DFT results

1. NaSmP2S6 (space group P21/c): DFT-r2SCAN (remark: 4f levels left out) E_above_hull 0.0 meV atom⁻¹, density 3.19 g/cc